First-principles data

- quartz-type BPO<sub>4</sub>: r2SCAN shifted to the HSE06 gap ordinary index n<sub>o</sub> at 589 nm (E ⊥ c) 1.62, index of refraction for c-polarized light (589 nm) 1.63 [expt.: refractive index = 1.636 (quartz type, single crystal, at 589 nm, in the basal plane), refractive index = 1.647 (quartz type, single crystal, at 589 nm, along c)]
- Nb<sub>2</sub>AuS<sub>4</sub> (P3m1): r2SCAN+rVV10 volume-normalised absorption cross-section of a small spherical particle in water over 400–700 nm 6.8 μm²/μm³, volume-normalised absorption cross-section of a small spherical particle in water over 700–1350 nm 2.7 μm²/μm³
- Cr<sub>5</sub>MoV<sub>4</sub> (P4/mmm): r²SCAN bulk modulus K 148 GPa
- Li<sub>2</sub>C<sub>6</sub>H<sub>4</sub>O<sub>8</sub>S<sub>2</sub>·2H<sub>2</sub>O (P-1): r2SCAN+rVV10 C<sub>44</sub> 12.6 GPa, C<sub>55</sub> 20.3 GPa, C<sub>66</sub> 22.0 GPa, C<sub>14</sub> 4.7 GPa, C<sub>15</sub> -11.6 GPa, C<sub>16</sub> -2.1 GPa
- MgPd6As (P4/mmm): r²SCAN ρλ product along the least favorable axis 14.3 ×10⁻¹⁶ Ω m²
- PbPt<sub>2</sub>Ac (Pmma): r²SCAN wavelength of the reflectance dip 390 nm, reflectance at the local minimum of the reflection spectrum 44 %
- Sn<sub>4</sub>Cu<sub>4</sub>Zr<sub>3</sub> (I-42m): r²SCAN mean Zr Bader volume 15.7 Å3, mean Cu Bader volume 18.5 Å3, mean Sn Bader volume 27.9 Å3
- ScHfCoRh (F-43m): r²SCAN Sc 3d electron count per atom (filled states) 1.9, occupied Sc 3d band centre relative to E<sub>F</sub> -2.47 eV, Hf 5d electron count per atom (filled states) 3.0, occupied Hf 5d band centre relative to E<sub>F</sub> -2.67 eV, Co 3d electron count per atom (filled states) 7.8, occupied Co 3d band centre relative to E<sub>F</sub> -2.24 eV
- SnSc<sub>3</sub>N (Cmmm), 119Sn Mössbauer spectroscopy: r²SCAN Sn isomer shift relative to CaSnO<sub>3</sub> or SnO<sub>2</sub> 1.70 mm/s, Sn quadrupole splitting -0.59 mm/s, tin electric field gradient (V<sub>zz</sub>) 6.94 ×10²¹ V/m², electric field gradient asymmetry η at the tin nucleus 0.40
- V2GaGe2 (Cmce): r²SCAN gallium electric field gradient (V<sub>zz</sub>) 13.9 ×10²¹ V/m², electric field gradient asymmetry η at the gallium nucleus 0.41, Ga quadrupolar coupling magnitude 57.7 MHz, highest NQR transition frequency for Ga 29.6 MHz
- BiInBa<sub>2</sub>O (P2<sub>1</sub>/m): r2SCAN+rVV10 conduction-band density-of-states effective mass 0.22 m₀, effective conduction band density of states (300 K) 2.6e+18 cm⁻³, energy offset of the second conduction band from the first 0.49 eV, hole mass 0.50 m₀, density-of-states mass m<sub>d</sub>* for holes 1.3 m₀, VB effective density of states at room temperature 3.6e+19 cm⁻³
- PdHgK<sub>2</sub>Br<sub>6</sub> (P2<sub>1</sub>/c): r2SCAN+rVV10 average volume per atom 31 A^3/atom
- In2Si2O7 (C2/m): r2SCAN shifted to the HSE06 gap static refractive index n(0) 1.74, high-frequency relative permittivity 3.02, refractive index at 589 nm 1.76, long-wavelength birefringence 0.064, birefringence (λ = 589 nm) 0.069, Abbe value 54
- HfNF (Pmmn): r2SCAN+rVV10 shifted to the HSE06 gap refractive index n along [100] at λ = 589 nm 2.34, n (E ∥ b, λ = 589 nm) 2.56, index of refraction for c-polarized light (589 nm) 2.01
- CoNiBa<sub>2</sub>N<sub>2</sub> (Pmmm): r²SCAN D<sub>calc</sub> 6.21 g/cm^3
- CuNa<sub>2</sub>H<sub>3</sub> (Cmce): r2SCAN shifted to the HSE06 gap static refractive index n(0) 1.98, high-frequency relative permittivity 3.92, refractive index at 589 nm 2.08, long-wavelength birefringence 0.078, birefringence (λ = 589 nm) 0.102, Abbe value 13